Relaxed structures from a DFT study of these cases:
- a regular Si-Si bond with added H near the interface of SiO2 on relaxed Si0.5Ge0.5(001)
- a regular Si-Si bond near the interface of SiO2 on relaxed Si0.5Ge0.5(001)

They can include metastable forms and reference structures, such as a clean host or a free molecule. Learned potentials proposed many of the starting structures, and made any amorphous part.

A periodic cell (Ge47H5O72Si89, net moment 1 μB), relaxed in r2SCAN:
213
Lattice="11.1006 0 0 0 11.1006 0 0.0499 0.6202 30.3851" pbc="T T T"
O 10.463 5.53 0.088
O 10.959 0.375 0.32
O 5.372 9.198 0.401
O 3.542 10.982 0.441
Ge 6.649 1.161 0.502
Ge 1.664 7.332 0.47
Si 4.339 4.497 0.681
H 5.541 5.65 0.684
Si 6.965 6.566 0.726
Si 0.978 1.474 0.804
Si 9.934 10.286 0.814
Si 9.562 4.457 0.91
Si 5.919 8.383 1.721
Si 2.722 0.327 1.826
Ge 5.599 2.893 1.899
Si 2.748 5.715 1.889
Ge 0.115 8.585 1.932
Si 8.237 0.185 2.042
Ge 10.99 3.035 2.111
Si 8.296 5.682 2.353
Ge 4.268 7.15 3.159
Ge 4.125 1.581 3.316
Si 6.973 9.803 3.325
Si 1.551 9.904 3.299
Si 1.41 4.394 3.359
Ge 9.788 7.204 3.404
Ge 9.599 1.584 3.455
Si 6.918 4.209 3.486
Ge 0.044 0.133 4.694
Ge 5.539 0.11 4.688
Si 2.787 3.006 4.713
Ge 5.511 5.689 4.718
Si 2.891 8.519 4.663
Ge 0.038 5.731 4.79
Si 8.37 8.549 4.763
Si 8.306 2.95 4.889
Ge 1.435 1.572 6.097
Si 4.123 4.346 6.141
Ge 1.501 7.144 6.109
Ge 6.994 7.089 6.098
Si 4.165 9.873 6.117
Si 9.733 9.899 6.135
Ge 6.944 1.498 6.17
Si 9.709 4.354 6.17
Ge 0.032 2.976 7.516
Ge 5.553 2.974 7.519
Si 2.787 5.706 7.526
Si 8.333 5.697 7.527
Ge 0.053 8.536 7.511
Ge 5.588 8.526 7.495
Si 2.792 11.239 7.489
Si 8.359 11.232 7.529
Ge 4.139 1.551 8.901
Ge 9.719 1.551 8.904
Si 1.432 4.339 8.905
Si 6.983 4.327 8.91
Ge 4.169 7.111 8.891
Ge 9.708 7.112 8.894
Si 1.451 9.895 8.915
Si 6.993 9.879 8.899
Si 2.796 2.982 10.283
Si 8.363 2.964 10.279
Ge 5.565 5.692 10.289
Ge 11.103 5.674 10.289
Si 2.811 8.515 10.287
Si 8.333 8.522 10.276
Ge 0.039 11.25 10.313
Ge 5.587 11.251 10.289
Si 9.691 9.873 11.648
Ge 1.458 1.594 11.705
Ge 7.011 1.579 11.695
Si 4.151 4.336 11.675
Si 9.702 4.307 11.689
Ge 1.441 7.073 11.666
Ge 6.974 7.111 11.68
Si 4.18 9.879 11.664
Si 8.321 5.67 13.038
Ge 11.076 8.476 12.996
Si 2.853 11.261 13.036
Ge 0.036 3.002 13.12
Ge 5.604 3.044 13.065
Si 2.774 5.642 13.086
Ge 5.547 8.508 13.088
Si 8.372 11.238 13.063
Si 1.397 9.88 14.273
Ge 4.263 1.577 14.433
Ge 9.714 6.999 14.421
Si 7.03 9.842 14.425
Ge 9.709 1.572 14.478
Si 6.944 4.445 14.518
Ge 4.08 7.086 14.469
Si 1.457 4.317 14.574
Si 2.629 8.515 15.73
Si 8.326 3.03 15.811
Si 8.386 8.455 15.779
Ge 0.084 11.21 15.776
Ge 5.715 11.236 15.822
Si 2.826 2.861 15.903
Ge 0.058 5.736 15.975
Ge 5.516 5.834 15.967
Ge 3.751 10.246 16.874
Si 2.011 0.839 16.98
Si 10.194 9.399 16.957
Si 0.84 7.752 17.098
Si 7.134 1.557 17.16
Ge 9.825 4.15 17.336
Si 4.22 4.258 17.252
Si 6.957 7.306 17.28
H 10.818 3.08 17.812
O 8.362 0.911 18.074
O 7.635 6.178 18.233
O 6.387 8.441 18.337
H 3.941 9.862 18.335
Si 5.494 2.63 18.416
O 3.273 5.069 18.375
O 9.798 9.828 18.504
O 1.825 0.735 18.642
O 1.062 7.657 18.748
O 4.325 1.553 18.834
Si 8.807 5.451 19.072
Si 8.91 10.988 19.198
O 0.874 5.193 19.546
Si 2.883 1.544 19.566
O 2.214 2.997 19.63
Si 2.356 4.577 19.621
O 9.832 6.608 19.596
O 6.177 3.109 19.809
Si 0.33 6.693 19.825
Si 6.558 9.079 19.817
O 7.592 10.315 19.862
O 9.848 0.662 20.289
O 8.117 4.77 20.382
O 5.111 9.607 20.355
Si 6.677 4.204 20.867
O 5.559 5.371 20.925
O 7.071 7.961 20.895
O 2.972 4.986 21.05
O 3.145 1.015 21.056
O 3.885 7.405 21.099
O 0.657 7.155 21.334
Si 4.183 5.89 21.577
Si 4.311 8.889 21.576
Si 10.397 11.384 21.772
O 3.009 9.71 22.033
O 9.871 9.877 21.999
O 0.896 11.371 22.038
Si 2.495 11.237 22.233
O 6.823 3.457 22.28
Si 6.825 7.943 22.501
O 5.403 8.695 22.784
O 9.745 1.275 22.856
Si 0.516 6.906 22.92
O 6.817 6.436 23.068
O 4.185 5.784 23.192
O 10.97 5.468 23.268
O 7.989 8.671 23.308
Si 9.521 9.111 23.366
O 1.944 7.047 23.646
O 10.609 7.965 23.581
O 3.035 0.626 23.677
Si 6.503 3.025 23.798
O 5.091 2.259 23.917
O 9.647 3.495 24.137
Si 9.209 1.968 24.205
O 7.598 1.935 24.271
Si 3.184 6.307 24.355
Si 10.048 4.987 24.506
Si 7.125 5.897 24.569
O 9.58 10.06 24.635
Si 3.997 1.394 24.731
O 6.553 4.383 24.698
O 8.729 5.893 24.73
O 2.72 5.03 25.212
O 3.913 7.372 25.322
O 3.082 2.449 25.532
O 9.79 1.308 25.567
O 6.475 6.913 25.661
O 4.684 11.5 25.826
O 10.873 5.019 25.887
Si 10.143 10.863 25.876
O 0.646 10.675 26.018
Si 3.153 3.882 26.251
Si 5.141 7.543 26.361
O 5.241 9.106 26.779
O 4.613 4.185 26.886
Si 4.488 10.511 27.108
O 9.461 10.277 27.226
O 2.898 10.267 27.297
Si 1.437 10.909 27.416
O 2.158 3.865 27.499
Si 10.601 4.996 27.471
O 1.404 1.382 27.721
O 4.873 6.683 27.715
O 9.079 5.469 27.789
O 10.819 3.496 28.08
Si 5.075 5.122 28.119
O 0.55 6.043 28.141
Si 1.202 2.861 28.301
O 6.628 4.782 28.39
O 5.003 11.143 28.526
Si 10.148 9.701 28.574
O 0.613 10.161 28.591
O 10.198 8.1 28.704
Si 7.984 5.422 28.974
Si 0.163 7.046 29.356
O 4.207 4.819 29.457
O 7.625 6.906 29.586
H 7.412 2.324 29.657
O 9.327 10.309 29.82
O 1.604 2.852 29.858
O 8.561 4.472 30.17
Si 5.05 11.271 30.166
H 2.791 8.92 30.37

A periodic cell (Ge47H5O72Si89, net moment 1 μB), relaxed in r2SCAN:
213
Lattice="11.1006 0 0 0 11.1006 0 0.0499 0.6202 30.3851" pbc="T T T"
O 10.383 5.532 0.083
O 11.015 0.38 0.366
O 5.289 9.129 0.423
O 3.54 10.98 0.438
Ge 6.654 1.109 0.507
Ge 1.641 7.295 0.464
H 8.508 7.998 0.518
Si 3.885 4.053 0.694
Si 7.486 6.957 0.744
Si 1.027 1.493 0.819
Si 9.957 10.304 0.793
Si 9.557 4.431 0.948
Si 5.829 8.283 1.734
Si 2.757 0.343 1.838
Ge 5.635 2.922 1.844
Si 2.735 5.699 1.902
Ge 0.12 8.581 1.921
Si 8.24 0.143 2.047
Ge 11.013 3.029 2.123
Si 8.35 5.672 2.415
Ge 4.208 7.14 3.175
Ge 4.183 1.589 3.308
Si 6.978 9.734 3.318
Si 1.551 9.914 3.29
Ge 9.595 1.573 3.447
Si 1.415 4.383 3.389
Ge 9.842 7.201 3.447
Si 6.911 4.226 3.474
Ge 0.043 0.133 4.693
Si 2.81 2.987 4.715
Ge 5.497 5.692 4.713
Si 2.873 8.531 4.67
Ge 5.564 11.184 4.678
Ge 0.067 5.725 4.831
Si 8.389 8.531 4.781
Si 8.306 2.955 4.869
Ge 1.444 1.562 6.096
Si 4.129 4.341 6.144
Ge 1.518 7.148 6.135
Ge 6.996 7.077 6.098
Si 4.168 9.871 6.113
Si 9.743 9.897 6.142
Ge 6.96 1.488 6.154
Si 9.711 4.344 6.171
Ge 0.043 2.969 7.515
Ge 5.562 2.96 7.511
Si 2.802 5.702 7.539
Si 8.336 5.688 7.53
Ge 0.058 8.535 7.523
Ge 5.593 8.521 7.492
Si 2.798 11.235 7.492
Si 8.37 11.229 7.53
Ge 4.145 1.549 8.902
Ge 9.73 1.547 8.906
Si 1.436 4.336 8.908
Si 6.99 4.314 8.911
Ge 4.182 7.108 8.899
Ge 9.709 7.107 8.897
Si 1.459 9.892 8.921
Si 6.997 9.878 8.897
Si 2.802 2.979 10.284
Si 8.372 2.958 10.283
Ge 5.575 5.684 10.29
Ge 11.107 5.67 10.291
Si 2.819 8.51 10.292
Si 8.336 8.52 10.276
Ge 0.047 11.247 10.316
Ge 5.591 11.248 10.289
Si 9.695 9.87 11.649
Ge 1.464 1.592 11.708
Ge 7.016 1.575 11.696
Si 4.156 4.333 11.675
Si 9.708 4.303 11.692
Ge 1.445 7.07 11.668
Ge 6.981 7.107 11.68
Si 4.185 9.877 11.667
Si 8.327 5.668 13.038
Ge 11.081 8.474 12.998
Si 2.857 11.258 13.039
Ge 0.042 2.999 13.124
Ge 5.609 3.041 13.065
Si 2.779 5.639 13.087
Ge 5.551 8.504 13.088
Si 8.377 11.235 13.064
Si 1.4 9.878 14.276
Ge 4.266 1.576 14.434
Ge 9.721 6.995 14.421
Si 7.035 9.84 14.423
Ge 9.713 1.57 14.481
Si 6.947 4.444 14.516
Ge 4.082 7.084 14.47
Si 1.461 4.314 14.579
Si 2.632 8.513 15.733
Si 8.328 3.031 15.81
Si 8.392 8.453 15.773
Ge 0.088 11.208 15.781
Ge 5.717 11.234 15.82
Si 2.832 2.859 15.907
Ge 0.062 5.735 15.979
Ge 5.519 5.833 15.966
Ge 3.753 10.246 16.874
Si 2.014 0.838 16.985
Si 10.197 9.394 16.956
Si 0.845 7.75 17.104
Si 7.135 1.556 17.155
Ge 9.821 4.154 17.338
Si 4.225 4.258 17.256
Si 6.957 7.312 17.273
H 10.81 3.082 17.819
O 8.367 0.906 18.06
O 7.634 6.193 18.235
O 6.38 8.456 18.317
H 3.942 9.862 18.334
Si 5.5 2.629 18.418
O 3.277 5.072 18.374
O 9.79 9.816 18.502
O 1.833 0.733 18.648
O 4.332 1.55 18.838
O 1.064 7.657 18.756
Si 8.803 5.461 19.072
Si 8.91 10.986 19.19
O 0.872 5.189 19.534
Si 2.89 1.546 19.571
O 2.223 2.999 19.626
Si 2.356 4.58 19.618
O 9.834 6.611 19.597
O 6.187 3.107 19.809
Si 0.332 6.688 19.828
Si 6.548 9.089 19.801
O 7.585 10.323 19.855
O 9.858 0.661 20.269
O 5.102 9.612 20.344
O 8.112 4.782 20.381
Si 6.674 4.212 20.866
O 5.544 5.369 20.913
O 7.061 7.961 20.868
O 2.96 4.997 21.049
O 3.152 1.026 21.064
O 3.881 7.412 21.106
O 0.659 7.131 21.342
Si 4.176 5.894 21.578
Si 4.31 8.898 21.575
Si 10.403 11.385 21.754
O 3.012 9.724 22.039
O 9.902 9.865 21.963
O 0.899 11.395 22.046
Si 2.499 11.252 22.244
O 6.822 3.472 22.281
Si 6.827 7.945 22.475
O 9.713 1.263 22.826
O 5.412 8.705 22.772
Si 0.533 6.905 22.934
O 6.817 6.435 23.035
O 4.183 5.779 23.193
O 11.022 5.465 23.324
O 8.003 8.668 23.267
Si 9.532 9.109 23.332
O 1.966 7.081 23.645
O 10.614 7.963 23.576
O 3.042 0.639 23.689
Si 6.498 3.044 23.799
O 5.08 2.292 23.914
O 9.635 3.499 24.077
Si 9.198 1.972 24.175
O 7.587 1.947 24.27
Si 3.187 6.313 24.358
Si 10.041 4.974 24.511
Si 7.131 5.912 24.541
O 9.58 10.079 24.586
Si 4.001 1.42 24.739
O 6.551 4.403 24.699
O 8.734 5.903 24.692
O 2.686 5.042 25.207
O 3.927 7.36 25.333
O 9.802 1.319 25.532
O 3.078 2.465 25.546
O 6.503 6.955 25.615
Si 10.156 10.87 25.828
O 4.715 11.54 25.831
O 10.78 4.955 25.937
O 0.66 10.68 25.96
Si 3.11 3.903 26.262
Si 5.175 7.559 26.343
O 5.258 9.128 26.743
O 4.546 4.225 26.93
Si 4.509 10.527 27.094
O 9.48 10.267 27.171
O 2.913 10.303 27.252
Si 1.441 10.911 27.366
O 2.079 3.871 27.48
Si 10.507 4.975 27.521
O 1.342 1.377 27.693
O 4.963 6.707 27.703
O 8.991 5.436 27.88
O 10.761 3.485 28.143
O 0.458 6.055 28.139
Si 5.062 5.153 28.151
Si 1.151 2.85 28.294
O 6.572 4.654 28.434
Si 10.159 9.731 28.537
O 0.642 10.115 28.526
O 5.011 11.111 28.538
O 10.132 8.135 28.754
Si 7.888 5.33 29.069
Si 0.097 7.052 29.366
O 4.176 5.004 29.492
H 7.425 2.222 29.646
O 7.392 6.753 29.693
O 9.379 10.46 29.738
O 1.614 2.83 29.834
Si 5.042 11.218 30.179
O 8.527 4.408 30.257
H 2.77 8.868 30.344

A periodic cell (Ge47H5O72Si89, net moment 1 μB), relaxed in r2SCAN:
213
Lattice="11.1006 0 0 0 11.1006 0 0.0499 0.6202 30.3851" pbc="T T T"
O 10.336 5.666 0.126
O 10.901 0.385 0.308
Ge 1.629 7.296 0.44
O 3.439 11.019 0.431
Ge 6.575 1.166 0.529
O 5.247 9.235 0.535
Si 4.591 4.795 0.738
Si 0.899 1.493 0.83
Si 9.895 10.272 0.786
Si 9.464 4.498 0.857
Si 6.36 6.394 0.949
Si 2.641 0.335 1.842
Ge 5.565 2.943 1.912
Si 2.752 5.746 1.905
Si 5.674 8.37 1.87
Ge 0.061 8.563 1.905
Si 8.17 0.147 2.026
Ge 10.893 3.077 2.096
Si 8.105 5.67 2.261
Ge 4.063 1.609 3.297
Si 1.369 4.394 3.329
Ge 4.068 7.216 3.301
Ge 9.652 7.183 3.322
Si 1.46 9.903 3.308
Ge 9.514 1.589 3.438
Si 6.911 9.781 3.352
Si 6.862 4.203 3.533
Ge 5.463 0.116 4.675
Ge 11.061 0.148 4.683
Si 2.721 3.009 4.717
Ge 5.428 5.707 4.733
Ge 11.046 5.736 4.725
Si 8.311 8.532 4.771
Si 2.728 8.56 4.766
Si 8.244 2.937 4.912
Ge 1.369 1.571 6.095
Si 4.052 4.353 6.148
Ge 1.357 7.137 6.133
Ge 6.926 7.088 6.109
Si 4.09 9.899 6.137
Si 9.667 9.899 6.133
Ge 6.866 1.486 6.173
Si 9.66 4.354 6.157
Si 2.728 0.157 7.509
Ge 5.483 2.974 7.523
Ge 11.079 2.982 7.517
Si 2.7 5.709 7.523
Si 8.279 5.696 7.525
Ge 5.524 8.537 7.499
Ge 11.06 8.543 7.542
Si 8.288 11.223 7.529
Ge 4.078 1.562 8.92
Ge 9.658 1.552 8.896
Si 1.372 4.34 8.918
Si 6.929 4.323 8.907
Ge 4.097 7.115 8.882
Ge 9.631 7.112 8.917
Si 1.389 9.897 8.921
Si 6.931 9.88 8.912
Si 2.742 2.992 10.298
Si 8.31 2.964 10.282
Ge 5.506 5.696 10.277
Ge 11.048 5.68 10.299
Si 2.755 8.519 10.293
Si 8.267 8.524 10.295
Ge 5.532 11.258 10.3
Ge 11.081 11.257 10.313
Ge 1.406 1.595 11.709
Ge 6.964 1.582 11.704
Si 4.107 4.342 11.68
Si 9.653 4.304 11.693
Ge 1.395 7.076 11.675
Ge 6.913 7.108 11.685
Si 4.13 9.879 11.67
Si 9.64 9.877 11.654
Si 8.273 5.669 13.036
Ge 11.033 8.485 13.003
Si 2.809 11.267 13.04
Ge 11.095 3.005 13.126
Ge 5.563 3.052 13.075
Si 2.738 5.649 13.095
Ge 5.499 8.511 13.095
Si 8.33 11.243 13.072
Si 1.362 9.885 14.28
Ge 4.225 1.578 14.439
Ge 9.673 6.996 14.415
Si 6.989 9.843 14.428
Ge 9.676 1.573 14.487
Si 6.911 4.449 14.527
Ge 4.05 7.085 14.484
Si 1.424 4.315 14.577
Si 2.602 8.523 15.732
Si 8.3 3.037 15.817
Si 8.353 8.456 15.772
Ge 0.058 11.217 15.79
Ge 5.685 11.242 15.831
Si 2.797 2.865 15.915
Ge 0.025 5.739 15.966
Ge 5.499 5.843 15.985
Si 10.168 9.39 16.943
Ge 3.722 10.248 16.886
Si 1.986 0.845 17
Si 0.816 7.748 17.086
Si 7.127 1.554 17.167
Ge 9.808 4.156 17.338
Si 4.214 4.252 17.256
Si 6.949 7.316 17.302
H 10.806 3.085 17.801
O 8.371 0.905 18.059
O 7.648 6.202 18.253
H 3.918 9.854 18.345
Si 5.491 2.624 18.424
O 3.289 5.065 18.393
O 6.389 8.455 18.36
O 9.764 9.793 18.494
O 1.813 0.749 18.664
O 1.049 7.652 18.733
O 4.321 1.542 18.829
Si 8.813 5.454 19.087
Si 8.916 10.982 19.187
Si 2.891 1.542 19.582
Si 2.376 4.581 19.643
O 0.892 5.189 19.551
O 9.847 6.591 19.638
O 2.239 3 19.669
O 6.148 3.116 19.824
Si 0.349 6.689 19.829
Si 6.571 9.099 19.838
O 7.592 10.347 19.873
O 9.894 0.634 20.256
O 8.12 4.75 20.381
O 5.127 9.618 20.388
Si 6.677 4.205 20.877
O 5.583 5.394 20.935
O 7.115 7.992 20.913
O 3.175 1.005 21.065
O 2.991 5.009 21.066
O 3.912 7.422 21.151
O 0.731 7.164 21.322
Si 4.209 5.9 21.601
Si 4.348 8.904 21.625
Si 10.433 11.351 21.741
O 9.956 9.824 21.957
O 3.052 9.727 22.097
O 0.925 11.389 22.054
O 6.812 3.459 22.291
Si 2.525 11.255 22.262
Si 6.888 7.97 22.522
O 9.705 1.208 22.804
O 5.459 8.707 22.815
Si 0.603 6.897 22.907
O 6.909 6.454 23.069
O 11.108 5.434 23.235
O 4.227 5.762 23.214
O 8.049 8.719 23.326
Si 9.603 9.095 23.347
O 10.64 7.904 23.559
O 3.054 0.673 23.7
O 2.019 7.092 23.654
Si 6.531 3.045 23.822
O 5.12 2.289 23.984
O 9.689 3.475 23.982
Si 9.231 1.959 24.141
O 7.625 1.946 24.274
Si 10.154 4.927 24.437
Si 3.254 6.344 24.376
Si 7.246 5.905 24.563
O 9.767 10.054 24.6
O 6.632 4.408 24.711
O 8.857 5.864 24.688
Si 3.999 1.437 24.774
O 2.744 5.115 25.278
O 4.044 7.401 25.301
O 9.849 1.33 25.502
O 3.076 2.521 25.529
O 6.621 6.944 25.648
O 11.005 4.839 25.805
Si 10.247 10.906 25.843
O 4.645 11.538 25.89
O 0.748 10.787 26.046
Si 3.164 3.934 26.283
Si 5.279 7.569 26.339
O 5.374 9.139 26.748
O 4.608 4.224 26.936
Si 4.527 10.477 27.127
O 9.541 10.307 27.177
O 2.956 10.091 27.286
Si 10.629 4.714 27.366
Si 1.562 10.864 27.446
O 9.039 4.956 27.49
O 2.198 3.879 27.558
O 5.003 6.713 27.686
O 1.755 1.304 27.847
O 10.915 3.224 27.963
Si 5.102 5.165 28.156
O 0.367 5.851 28.178
Si 1.331 2.774 28.333
O 6.594 4.623 28.417
Si 10.2 9.71 28.526
O 10.22 8.083 28.588
O 0.662 10.144 28.586
O 4.975 11.095 28.576
Si 8.043 5.209 28.731
H 8.598 7.385 28.811
O 7.83 6.805 28.94
Si 0.125 6.977 29.319
O 4.276 5.04 29.545
H 7.352 2.299 29.68
O 9.349 10.266 29.771
O 1.587 2.874 29.913
O 8.644 4.43 30.032
Si 4.968 11.274 30.213
H 2.74 8.886 30.307

A periodic cell (Ge47H5O72Si89, charge +1), relaxed in r2SCAN:
213
Lattice="11.1006 0 0 0 11.1006 0 0.0499 0.6202 30.3851" pbc="T T T"
O 10.406 5.506 0.064
O 11.027 0.409 0.325
Ge 1.625 7.313 0.417
O 5.274 9.135 0.412
O 3.538 10.997 0.427
Ge 6.664 1.098 0.47
H 8.505 8.008 0.495
Si 7.49 6.96 0.72
Si 9.967 10.329 0.749
Si 1.027 1.508 0.841
Si 4.143 4.325 0.753
Si 9.565 4.428 0.942
Si 5.831 8.287 1.712
Si 2.748 0.326 1.833
Ge 5.675 2.894 1.859
Si 2.671 5.725 1.904
Ge 0.114 8.597 1.89
Si 8.249 0.146 2.023
Ge 10.99 3.019 2.144
Si 8.358 5.684 2.397
Ge 4.227 7.131 3.169
Ge 4.149 1.59 3.309
Si 6.984 9.737 3.294
Si 1.543 9.904 3.281
Si 1.399 4.357 3.407
Ge 9.845 7.216 3.429
Ge 9.581 1.559 3.454
Si 6.922 4.255 3.491
Ge 0.041 0.124 4.692
Si 2.808 2.99 4.732
Ge 5.491 5.694 4.729
Si 2.857 8.517 4.659
Ge 5.574 11.188 4.658
Ge 0.061 5.739 4.823
Si 8.389 8.538 4.769
Si 8.298 2.948 4.871
Ge 1.435 1.554 6.098
Ge 1.513 7.145 6.139
Ge 7.002 7.087 6.097
Si 4.167 9.868 6.089
Si 9.74 9.893 6.141
Ge 6.95 1.488 6.158
Si 4.127 4.34 6.158
Si 9.708 4.346 6.162
Ge 0.035 2.97 7.512
Ge 5.557 2.956 7.52
Si 2.797 5.702 7.544
Si 8.335 5.688 7.526
Ge 0.051 8.533 7.526
Ge 5.589 8.528 7.485
Si 2.797 11.225 7.483
Si 8.366 11.228 7.527
Ge 4.139 1.538 8.901
Ge 9.723 1.546 8.904
Si 1.43 4.334 8.909
Si 6.989 4.314 8.909
Ge 4.179 7.112 8.897
Ge 9.707 7.103 8.898
Si 1.456 9.889 8.918
Si 6.994 9.879 8.895
Si 2.793 2.971 10.28
Si 8.368 2.958 10.282
Ge 5.575 5.687 10.286
Ge 11.103 5.667 10.293
Si 2.814 8.51 10.292
Si 8.331 8.517 10.273
Ge 0.044 11.247 10.313
Ge 5.588 11.245 10.291
Si 9.692 9.867 11.644
Ge 1.457 1.589 11.709
Ge 7.013 1.574 11.695
Si 4.152 4.33 11.666
Si 9.704 4.3 11.692
Ge 1.443 7.068 11.668
Ge 6.978 7.108 11.681
Si 4.181 9.873 11.667
Si 8.325 5.666 13.035
Ge 11.075 8.472 12.997
Si 2.853 11.255 13.037
Ge 0.036 2.997 13.124
Ge 5.605 3.041 13.061
Si 2.777 5.635 13.083
Ge 5.547 8.502 13.09
Si 8.376 11.233 13.061
Si 1.397 9.874 14.275
Ge 4.262 1.573 14.428
Ge 9.715 6.992 14.422
Si 7.032 9.84 14.422
Ge 9.709 1.566 14.481
Si 6.946 4.445 14.511
Ge 4.081 7.078 14.47
Si 1.457 4.312 14.575
Si 2.629 8.508 15.731
Si 8.325 3.032 15.805
Si 8.385 8.451 15.774
Ge 0.084 11.203 15.78
Ge 5.716 11.237 15.816
Si 2.827 2.855 15.899
Ge 0.059 5.732 15.978
Ge 5.524 5.83 15.966
Ge 3.754 10.242 16.868
Si 2.012 0.834 16.981
Si 10.193 9.389 16.955
Si 0.843 7.746 17.106
Si 7.136 1.559 17.154
Si 4.228 4.249 17.242
Ge 9.821 4.147 17.337
Si 6.956 7.311 17.285
H 10.811 3.071 17.804
O 8.377 0.904 18.04
O 7.641 6.19 18.235
O 6.378 8.448 18.334
H 3.948 9.857 18.327
Si 5.495 2.622 18.418
O 3.29 5.077 18.356
O 9.779 9.808 18.498
O 1.832 0.728 18.641
O 4.338 1.528 18.831
O 1.06 7.65 18.756
Si 8.804 5.45 19.076
Si 8.905 10.986 19.18
O 0.882 5.173 19.505
Si 2.895 1.538 19.563
O 2.244 2.998 19.603
Si 2.371 4.578 19.6
O 9.84 6.592 19.609
O 6.148 3.128 19.813
Si 0.34 6.665 19.824
Si 6.544 9.1 19.812
O 7.572 10.342 19.841
O 9.854 0.658 20.259
O 8.107 4.768 20.379
O 5.095 9.619 20.353
Si 6.657 4.227 20.864
O 5.557 5.412 20.916
O 7.072 7.996 20.895
O 2.974 4.997 21.03
O 3.141 1.028 21.061
O 3.864 7.428 21.116
O 0.691 7.074 21.342
Si 4.174 5.909 21.571
Si 4.298 8.912 21.584
Si 10.388 11.37 21.744
O 9.923 9.833 21.932
O 2.998 9.735 22.049
O 0.88 11.417 22.054
Si 2.481 11.263 22.243
O 6.781 3.492 22.285
Si 6.83 7.988 22.501
O 9.648 1.213 22.816
O 5.397 8.719 22.787
Si 0.531 6.853 22.93
O 6.844 6.476 23.061
O 4.175 5.783 23.187
O 11.05 5.405 23.342
O 7.986 8.749 23.299
Si 9.547 9.093 23.308
O 10.55 7.875 23.52
O 3.017 0.657 23.689
O 1.944 7.068 23.678
Si 6.459 3.066 23.802
O 5.03 2.339 23.944
O 9.598 3.471 24.037
Si 9.141 1.95 24.151
O 7.532 1.947 24.26
Si 3.188 6.308 24.36
Si 10.041 4.923 24.506
Si 7.151 5.921 24.553
O 9.737 10.048 24.559
Si 3.971 1.425 24.746
O 6.54 4.423 24.705
O 8.753 5.876 24.717
O 2.714 5.033 25.225
O 3.94 7.353 25.332
O 9.731 1.308 25.519
O 3.043 2.439 25.596
O 6.527 6.957 25.643
Si 10.183 10.889 25.815
O 4.698 11.529 25.82
O 10.774 4.846 25.94
O 0.689 10.818 26.007
Si 3.105 3.889 26.28
Si 5.185 7.557 26.34
O 5.257 9.121 26.759
O 4.547 4.181 26.966
O 9.495 10.241 27.136
Si 4.507 10.524 27.087
O 2.917 10.296 27.287
Si 1.463 10.944 27.422
O 2.096 3.897 27.522
Si 10.518 4.938 27.519
O 4.962 6.691 27.701
O 1.427 1.385 27.866
O 9.001 5.403 27.88
Si 5.085 5.143 28.135
O 0.447 6.065 28.096
O 10.797 3.484 28.218
Si 1.201 2.884 28.378
O 6.579 4.633 28.446
Si 10.153 9.724 28.513
O 0.638 10.095 28.53
O 5.023 11.124 28.526
O 10.107 8.131 28.761
Si 7.902 5.314 29.064
Si 0.083 7.043 29.333
O 4.22 5.028 29.534
H 7.423 2.237 29.615
O 7.394 6.739 29.681
O 9.376 10.477 29.706
O 1.673 2.935 29.927
Si 5.033 11.221 30.16
O 8.525 4.4 30.267
H 2.791 8.852 30.318
